amorphous 55Al2O3·29.5BaO·15.5HfO2 by DFT-r2SCAN (remark: a learned potential made the glass) => static dielectric constant 10.3
amorphous Si0.88Al0.12O0.496N0.963 by r2SCAN+rVV10 (remark: a learned potential made the glass) => density 2.950 g/cm³, Young's modulus 206 GPa, mean coordination of the cations 4.04, mean bond length 1.730 Å, formation energy -1.67 eV/atom
amorphous Ge35Se48Te17 by r2SCAN with HSE06's shift (remark: a learned potential made the glass) => refractive index at 1550 nm 3.086
amorphous 50SnO2·30SiO2·20GeO2 by r2SCAN+rVV10 (remark: a learned potential made the glass) => density 4.736 g/cm³, Young's modulus 83.4 GPa, mean coordination of the cations 4.90, mean bond length 1.899 Å, formation energy -2.03 eV/atom
amorphous Si51P23Al21B5 oxide by r2SCAN with HSE06's shift (remark: a learned potential made the glass) => calculated Tauc gap 7.40 eV, refractive index at 633 nm 1.474
amorphous Ge22S78 by r2SCAN+D3 (remark: a learned potential made the glass) => formation energy -0.171 eV/atom
amorphous Hf0.55Al0.25Si0.2O1.184N0.461 by r2SCAN+rVV10 (remark: a learned potential made the glass) => density 7.076 g/cm³, Young's modulus 157 GPa, mean coordination of the cations 5.26, mean bond length 2.000 Å, formation energy -2.84 eV/atom
amorphous Al0.65Si0.35O0.803N0.581 by r2SCAN with HSE06's shift (remark: a learned potential made the glass) => calculated Tauc gap 4.98 eV, refractive index at 633 nm 1.818